Computed values

DFT (LDA) predicts that Ir2TaTi in P4/mmm has a density of states within about 0.2 eV of the Fermi level of 0.670 states/eV per atom and a mean Fermi velocity of 4.133 10⁵ m/s.